Crystal	Space group	System	Theory	Specific surface energy [J m⁻²]
Ba2PdSn	P21/m	(001) surface	r²SCAN	0.38